When AgBr$_6$Rb$_2$Sc in P4/mmm, #123 (ordered, space group P4/mmm, 33% unlike pairs) is calculated with PBE, the energy relative to the Fm-3m order is 41.81 meV/atom. When a 2D sheet of Se$_2$W is calculated with PBE0@PBE, the electron affinity is 2.97 eV. When NbMoSe3S in P3m1 (-1.5% biaxial strain in the (0001) plane) is calculated with rev-vdW-DF2, the density of states at the Fermi level is 0.508 states/eV per atom, the energy relative to the unstrained cell is 6.198 meV/atom and the mean in-plane stress, positive in tension is -3.264 GPa. We ran PBE on O$_5$SV in Pnma, #62 and found that its formation energy is -1.72 eV/atom. In the lab, O5SV (phase not stated) shows a formation enthalpy of -312.5 kcal/mol (298 K). When β-N$_4$Sn$_3$ is calculated with r2SCAN, the shear modulus (Hill average) is 38.39 GPa, the Young's modulus (Hill average) is 104.5 GPa, the elastic constant C11 is 165.5 GPa, the elastic constant C12 is 113.0 GPa and the elastic constant C13 is 78.02 GPa. When N4Sn3 (γ, spinel, Fd-3m) is measured, the shear modulus is 64 GPa (nanoindentation). We ran PBE+D3(BJ) on LiS$_6$Ti$_3$ in P-3m1, #164 and found that its lowest optical phonon at the zone centre (negative if imaginary) is 39.05 cm⁻¹. When In$_2$PSb in P-4m2, #115 is calculated with LDA (remark: without LO-TO splitting), the highest zone-center phonon frequency is 297 cm-1. When TaNbC2 in P-6 (-2.4% biaxial strain in the (0001) plane) is calculated with PET-MAD-S 1.6 (machine-learned potential), the volume is 11.8 Å³/atom. When Nb2AsP3 in Cm (-1.5% uniaxial strain along [001]) is calculated with LAK, the calculated band gap is 0.00 eV. We ran PBEsol on AgNbO$_3$ in Cmcm, #63 and found that its lattice constant a is 7.741 Å, its lattice constant b is 7.825 Å, its lattice constant c is 7.845 Å, its density is 6.955 g/cm³, its mean distance to the nearest neighbour is 2.076 Å and its shortest distance from Ag to its first shell of neighbours is 2.345 Å. Measurements on AgNbO3 (phase not stated) find a density of 6.8 g/cm³ (theoretical (X-ray) density). We ran WC on L11 CuNi in R-3m, #166 (-2.4% [1-100] uniaxial strain) (remark: doubtful) and found that its density of states within about 0.2 eV of the Fermi level is 0.798 states/eV per atom. We ran PET-OMat-S (machine-learned potential) on C$_2$N$_4$Ta$_5$Ti in Cm, #8 and found that its volume is 11.6 Å³/atom.